Calculated properties

r2SCAN on r2SCAN+rVV10 geometries run on non-crystalline HfO2 carrying 6.7 fluorine atoms per nm² of surface, surface Hf atom (bonded to 3 O and 3 F, and to N of the adsorbate; 2.6 Å below the adsorbate-free surface's top heavy atom) beside intact adsorbed HfCp(NMe2)3, θ = 0.84 nm⁻² (remark: one small patch, and a learned potential made the glass; the surface is metastable, as it has a lower form) finished: Hf Bader charge (ground state) = 2.68 e, q_Bader(Hf) with the core hole (hole charge included) = 2.81 e